Computed values

monoclinic IrCo₄Ni₃ [C2/m, No. 12] by SevenNet-l3i5 (machine-learned potential) -> Hill-averaged shear modulus G_H 94.80 GPa, Hill-averaged Young's modulus 249.8 GPa, Poisson's ratio (Voigt–Reuss–Hill average) 0.318, polycrystalline longitudinal elastic wave velocity v_l 5.640 km s⁻¹, aggregate shear-wave velocity V_S 2.915 km s⁻¹, Debye temperature from elastic constants 433.8 K
tetragonal CrV₃ [P4/nmm, No. 129] by SevenNet-l3i5 (machine-learned potential) -> Hill-averaged shear modulus G_H 50.93 GPa, Hill-averaged Young's modulus 140.9 GPa, C11 280.1 GPa, C12 164.9 GPa, C13 158.6 GPa, C33 280.7 GPa
rhombohedral RbYBiH [R3m, No. 160], at the lattice parameters of RbInBiH by PET-OMAD-S (machine-learned potential) -> Hill-averaged shear modulus G_H 4.38 GPa, Hill-averaged Young's modulus 12.39 GPa, C11 24.49 GPa, C12 22.64 GPa, C13 20.31 GPa, C33 42.35 GPa
rhombohedral AlBP₂ [R3m, No. 160], at the lattice parameters of AlBAs₂ by r2SCAN -> Hill-averaged shear modulus G_H 61.27 GPa, Hill-averaged Young's modulus 138.4 GPa, C11 135.1 GPa, C12 23.90 GPa, C13 14.17 GPa
monoclinic ZrGeSi₂O₈ [Pm, No. 6] by MACE-MPA-0 (machine-learned potential) -> Hill-averaged shear modulus G_H 136.3 GPa, Hill-averaged Young's modulus 341.7 GPa, Poisson's ratio (Voigt–Reuss–Hill average) 0.253, polycrystalline longitudinal elastic wave velocity v_l 9.098 km s⁻¹, aggregate shear-wave velocity V_S 5.230 km s⁻¹, Debye temperature from elastic constants 812.0 K
orthorhombic Sc₃RhRu₂Ge₃ [Amm2, No. 38] by SevenNet-l3i5 (machine-learned potential) -> Hill-averaged shear modulus G_H 39.39 GPa, Hill-averaged Young's modulus 108.0 GPa, Poisson's ratio (Voigt–Reuss–Hill average) 0.371, polycrystalline longitudinal elastic wave velocity v_l 5.135 km s⁻¹, aggregate shear-wave velocity V_S 2.328 km s⁻¹, Debye temperature from elastic constants 305.7 K
hexagonal BaSrCu₂Si₂ [P6̄m2, No. 187] by PET-OMAD-S (machine-learned potential) -> Hill-averaged shear modulus G_H 20.07 GPa, Hill-averaged Young's modulus 53.67 GPa, C11 88.96 GPa, C12 60.61 GPa, C13 30.66 GPa, C33 80.29 GPa
VRh2 [I4/mmm] by MACE-MPA-0 (machine-learned potential) -> Hill-averaged shear modulus G_H 95.07 GPa, Hill-averaged Young's modulus 248.5 GPa, C11 375.2 GPa, C12 96.47 GPa, C13 159.1 GPa, C33 352.0 GPa
tetragonal MnFeNi₆ [P4/mmm, No. 123] by MEAM (force field) -> Hill-averaged shear modulus G_H 81.32 GPa, Hill-averaged Young's modulus 212.3 GPa, C11 256.1 GPa, C12 143.9 GPa, C13 142.6 GPa, C33 262.9 GPa
tetragonal WRu₂Zn [P4/mmm, No. 123], at the lattice parameters of WCo₂Zn by PET-OMat-S (machine-learned potential) -> Hill-averaged shear modulus G_H 92.55 GPa, Hill-averaged Young's modulus 259.9 GPa, C11 611.7 GPa, C12 298.7 GPa, C13 447.7 GPa, C33 461.5 GPa
Mg2ScBiO6 [R3] by r2SCAN -> Hill-averaged shear modulus G_H 85.90 GPa, Hill-averaged Young's modulus 217.2 GPa, C11 278.1 GPa, C12 111.9 GPa, C13 91.31 GPa
trigonal RbAgSiBr₆ [P312, No. 149] by PBEsol -> Hill-averaged shear modulus G_H 4.04 GPa, Hill-averaged Young's modulus 11.05 GPa, C11 26.16 GPa, C12 17.49 GPa, C13 9.02 GPa
trigonal Zr₆Pb₂O [P3̄m1, No. 164] by PET-MAD-S 1.6 (machine-learned potential) -> Hill-averaged shear modulus G_H 32.97 GPa, Hill-averaged Young's modulus 89.81 GPa, C11 157.7 GPa, C12 92.92 GPa, C13 72.99 GPa, C33 181.6 GPa
YAgTe2 [P-3m1] by AM05 -> Hill-averaged shear modulus G_H 22.75 GPa, Hill-averaged Young's modulus 60.20 GPa, C11 87.55 GPa, C12 39.27 GPa, C13 40.56 GPa
orthorhombic silver aluminium telluride [Amm2, No. 38] by MACE-MPA-0 (machine-learned potential) -> Hill-averaged shear modulus G_H 8.76 GPa, Hill-averaged Young's modulus 24.13 GPa, Poisson's ratio (Voigt–Reuss–Hill average) 0.377, polycrystalline longitudinal elastic wave velocity v_l 2.970 km s⁻¹, aggregate shear-wave velocity V_S 1.319 km s⁻¹, Debye temperature from elastic constants 139.4 K
cubic Bi₂Pb₂O₇ [Fd3̄m, No. 227] by MACE-MPA-0 (machine-learned potential) -> Hill-averaged shear modulus G_H 55.86 GPa, Hill-averaged Young's modulus 146.2 GPa, C11 210.6 GPa, C12 85.46 GPa, C44 51.78 GPa, Poisson's ratio (Voigt–Reuss–Hill average) 0.308
orthorhombic Zn₄SnTe₅ [Imm2, No. 44] by PET-OMat-S (machine-learned potential) -> Hill-averaged shear modulus G_H 5.28 GPa, Hill-averaged Young's modulus 15.07 GPa, Poisson's ratio (Voigt–Reuss–Hill average) 0.428, polycrystalline longitudinal elastic wave velocity v_l 2.839 km s⁻¹, aggregate shear-wave velocity V_S 1.005 km s⁻¹, Debye temperature from elastic constants 106.7 K
tetragonal ScRhGeAl₄ [P4/mmm, No. 123] by PET-OMat-S (machine-learned potential) -> Hill-averaged shear modulus G_H 46.91 GPa, Hill-averaged Young's modulus 120.4 GPa, C11 185.4 GPa, C12 38.45 GPa, C13 59.35 GPa, C33 150.8 GPa
Ag7Cd [Fm-3m] by r2SCAN (remark: doubtful) -> Hill-averaged shear modulus G_H 18.11 GPa, Hill-averaged Young's modulus 51.22 GPa, C11 110.5 GPa, C44 30.51 GPa, Poisson's ratio (Voigt–Reuss–Hill average) 0.414, polycrystalline longitudinal elastic wave velocity v_l 3.477 km s⁻¹
tetragonal Au₂CuPbSe₄ [I4̄2m, No. 121] by PET-OMat-S (machine-learned potential) -> Hill-averaged shear modulus G_H 8.52 GPa, Hill-averaged Young's modulus 24.32 GPa, C11 59.94 GPa, C12 51.93 GPa, C13 52.76 GPa, C33 61.53 GPa
monoclinic NbWRu₂Ni₄Si₁₀ [C2, No. 5] by MACE-MPA-0 (machine-learned potential) -> Hill-averaged shear modulus G_H 45.20 GPa, Hill-averaged Young's modulus 124.3 GPa, Poisson's ratio (Voigt–Reuss–Hill average) 0.375, polycrystalline longitudinal elastic wave velocity v_l 5.992 km s⁻¹, aggregate shear-wave velocity V_S 2.676 km s⁻¹, Debye temperature from elastic constants 368.3 K
monoclinic PbCr₂O₅ [P2₁/m, No. 11] by r2SCAN (remark: not the ground state) -> Hill-averaged shear modulus G_H 41.22 GPa, Hill-averaged Young's modulus 103.8 GPa, highest spin magnetic moment among all atomic sites 1.608 μ_B, Poisson's ratio (Voigt–Reuss–Hill average) 0.260, polycrystalline longitudinal elastic wave velocity v_l 4.530 km s⁻¹
triclinic Ag₄SiGeS₆ [P1, No. 1] by PET-OMat-S (machine-learned potential) -> Hill-averaged shear modulus G_H 15.59 GPa, Hill-averaged Young's modulus 42.40 GPa, Poisson's ratio (Voigt–Reuss–Hill average) 0.359, polycrystalline longitudinal elastic wave velocity v_l 3.974 km s⁻¹, aggregate shear-wave velocity V_S 1.862 km s⁻¹, Debye temperature from elastic constants 221.7 K
monoclinic HfZrS₃Se [Pm, No. 6] by r²SCAN+D3(BJ) -> Hill-averaged shear modulus G_H 25.66 GPa, Hill-averaged Young's modulus 62.55 GPa, Poisson's ratio (Voigt–Reuss–Hill average) 0.219
CaSnCl6 [R-3], on the lattice of CaTiCl6 by PBEsol -> Hill-averaged shear modulus G_H 14.28 GPa, Hill-averaged Young's modulus 37.05 GPa, C11 47.12 GPa, C12 17.11 GPa, C13 23.84 GPa
Rb2Al2PbSn [P4mm] by MACE-MPA-0 (machine-learned potential) -> Hill-averaged shear modulus G_H 10.02 GPa, Hill-averaged Young's modulus 25.11 GPa, C11 32.24 GPa, C12 9.58 GPa, C13 11.29 GPa, C33 24.14 GPa
In4STe5 [C2/m] by MACE-MPA-0 (machine-learned potential) -> Hill-averaged shear modulus G_H 8.70 GPa, Hill-averaged Young's modulus 22.31 GPa, Poisson's ratio (Voigt–Reuss–Hill average) 0.282, polycrystalline longitudinal elastic wave velocity v_l 2.209 km s⁻¹, aggregate shear-wave velocity V_S 1.217 km s⁻¹, Debye temperature from elastic constants 127.3 K
B2 NiTi [Pm-3m] by MACE-MPA-0 (machine-learned potential) -> Hill-averaged shear modulus G_H 21.32 GPa, Hill-averaged Young's modulus 60.85 GPa, C11 146.7 GPa, C12 134.7 GPa, C44 46.24 GPa, Poisson's ratio (Voigt–Reuss–Hill average) 0.427 [experimental value: Young's modulus 83 GPa (austenite), C11 180 GPa (B2), C12 150 GPa (B2), C44 40 GPa (B2), Poisson's ratio 0.33 (austenite); NiTi (phase not stated): shear modulus 27 GPa (parent (austenite) phase)]
TaWNiAl [F-43m] by PET-OMat-S (machine-learned potential) -> Hill-averaged shear modulus G_H 57.33 GPa, Hill-averaged Young's modulus 155.9 GPa, C11 232.8 GPa, C12 161.4 GPa, C44 78.79 GPa, Poisson's ratio (Voigt–Reuss–Hill average) 0.360
orthorhombic BaAg₂GeS₄ [I222, No. 23] by PBEsol -> Hill-averaged shear modulus G_H 17.86 GPa, Hill-averaged Young's modulus 47.38 GPa, Poisson's ratio (Voigt–Reuss–Hill average) 0.327, polycrystalline longitudinal elastic wave velocity v_l 3.712 km s⁻¹, aggregate shear-wave velocity V_S 1.883 km s⁻¹
cubic Sc₂RhCu [Fm3̄m, No. 225] by PET-OMAD-S (machine-learned potential) -> Hill-averaged shear modulus G_H 40.15 GPa, Hill-averaged Young's modulus 107.9 GPa, C11 152.6 GPa, C12 95.94 GPa, C44 50.70 GPa, Poisson's ratio (Voigt–Reuss–Hill average) 0.343
orthorhombic CdZnSeTe [Pmm2, No. 25] by SevenNet-l3i5 (machine-learned potential) -> Hill-averaged shear modulus G_H 16.46 GPa, Hill-averaged Young's modulus 43.92 GPa, Poisson's ratio (Voigt–Reuss–Hill average) 0.334, polycrystalline longitudinal elastic wave velocity v_l 3.501 km s⁻¹, aggregate shear-wave velocity V_S 1.747 km s⁻¹, Debye temperature from elastic constants 188.7 K